compound  system  method  remark  mean effective coordination number of Sm  mean bond length of Sm [Å]  mean Bader charge of Sm [e]  shortest distance from Sm to Sm [Å]  shortest distance from Sm to O vacancy [Å]  mean change in the bond vectors far from the dopants [Å]
vacuum-separated Hf₀.₅Zr₀.₅O₂ (001) slab containing 6 cation planes and constructed from the non-centrosymmetric orthorhombic structure (space group Pca2_1)  c-axis polar, Hf and Zr planes alternating, (1×2) cell, 2 OH⁻ adsorbed at the positive polar face and 2 H⁺ at the negative polar face, 2 Sm substituted for Hf and 1 O vacancy in each 53 Å² cell, dopants in the first cation layer of the negative polar face  r2SCAN+rVV10  not checked against measurements; includes a lasting rearrangement of the host  5.35  2.311  2.14  3.52  4.18  0.01